{"compound": "ordered Zn0.8Hg0.2Te", "space_group": "R3m, #160", "method": "DFT (LDA)", "ΔE_f [eV/atom]": -0.21}
{"compound": "MgGeP2", "space_group": "I-42d", "method": "rMS-RPBEl", "ΔE_f [eV/atom]": -0.34}
{"compound": "ordered Cs0.5K1.5S", "space_group": "P-4m2, #115", "method": "PET-MAD-S 1.6 (machine-learned potential)", "ΔE_f [eV/atom]": -1.26}
{"compound": "TaNb2HfN4", "space_group": "Pmm2, #25", "method": "DFT-r2SCAN", "ΔE_f [eV/atom]": -1.36}
{"compound": "ordered In0.8Al0.2Sb", "space_group": "I-4m2, #119", "method": "PET-OMat-S (machine-learned potential)", "ΔE_f [eV/atom]": -0.11}
{"compound": "MoSiC2", "space_group": "P6_3mc, #186", "method": "DFT-PBEsol", "ΔE_f [eV/atom]": 0.28}
{"compound": "HfTi2Zn3", "space_group": "P-3m1", "method": "MS-B86bl", "remark": "doubtful: it includes the strain energy of another functional's geometry", "ΔE_f [eV/atom]": -0.22}
{"compound": "InGaAsBi", "space_group": "I212121", "method": "PET-OMAD-S (machine-learned potential)", "ΔE_f [eV/atom]": -0.05}